* anatase titanium dioxide(110) in #141, slab thickness = 5.3 Å: PBE (remark: doubtful: it includes the strain energy of another functional's geometry) surface energy 0.9 J/m² [measured: TiO2 (anatase, I41/amd): mean surface energy 0.7 J/m²]
* HfZrSe2Te2 in P2/m, sheet, 1 layer: PBE (remark: doubtful: it includes the strain energy of another functional's geometry) energy of formation -1.1 eV per atom
* In2Ga2AsSb3 in #160, In-site Pb (Pb_{In}) (site 2 of 2), substituted fraction x = 1/8: r2SCAN+SOC density of states within about 0.4 eV of the Fermi level 0.105 states/eV per atom
* magnesium cadmium zinc selenide MgCdZn2Se4 in #156: rVV10 calculated band gap 0.8 eV
* CuAu-ordered Ga2PAs in P-4m2: PBE highest zone-centre vibration of the computed cell 334.6 cm⁻¹
* BaTiO3 (barium titanate) in #38, neutral O interstitial (O_{i}), 30-atom simulation cell, with respect to the elemental phases: revPBE (remark: doubtful: it includes the strain energy of another functional's geometry) defect formation energy 1.7 eV
* In2Ga3As5 in F222, Ge substituting for Ga (site 1 of 2), 1 in 9: PBEsol calculated gap between filled and empty levels 0.000 eV
* Li2MgBi in P4/mmm, Pb substituting for Bi, 1 in 8: r2SCAN substitution energy 0.7 eV